DFT results

| Formula | Space group | Case | Theory | Result |
|---|---|---|---|---|
| rhombohedral Sc2GaAlO6 | R3 | - | PBEsol | calculated lowest direct band-gap energy E_dir 4.491 eV |
| Cs4Au6S5 | P31m | +1% uniaxial strain along [0001] | HSE06@PBE | calculated lowest direct band-gap energy E_dir 3.162 eV |
| tetragonal SnZnO2 | P4mm | - | PBE+D3(BJ) | ΔE_f -1.13 eV/atom |
| orthorhombic Fe2CoPt | Pmmm | - | PBE | net spin moment 1.81 μB/atom |
| 2H-WSSe | P63mc | -2% biaxial strain in the (0001) plane | PBE+D3(BJ) | average electron effective mass 0.42 mₑ |
| RuPdNi2Si8 | P4/mmm | - | PET-OMat-S (machine-learned potential) | lowest q = 0 optical phonon frequency ν_opt (minus sign if imaginary) 111.4 cm-1 |
| tetragonal lead(II) zirconate | P4mm | (001) in-plane biaxial strain of -2.25%, no out-of-plane cell relaxation | HSE06@PBE | calculated band gap 3.22 eV |
| monoclinic MgSnO2 | P2_1/m | [001]–[010] shear strain: +2.4% | r²SCAN+D3(BJ) | ΔE vs. the undeformed cell 1.779 meV atom⁻¹; τ 1.524 GPa |
| Ge2Bi2Te5 | Cm | +1% biaxial strain in the (100) plane | PBEsol | ΔE vs. the undeformed cell 1.892 meV atom⁻¹; mean in-plane stress (negative in compression) 0.907 GPa |
| trigonal ThHf2O6 | P-31m | - | SevenNet-0 (machine-learned potential) | ΔE_f -3.63 eV/atom |
| rhombohedral Cu3TeS3Cl | R3m | [1-100]–[11-20] shear strain: +3% | PBEsol | ΔE vs. the undeformed cell 1.439 meV atom⁻¹; τ 0.788 GPa |
| orthorhombic TaNbP2 | Imm2 | -1.6% isotropic strain within the (001) plane | revPBE | calculated band gap 0.00 eV |